Computed values

crystal & symmetry & theory & enthalpy of formation [eV atom⁻¹] \\
\hline
CaY2Se4 & Imma, #74 & r2SCAN+rVV10 & -2.23 \\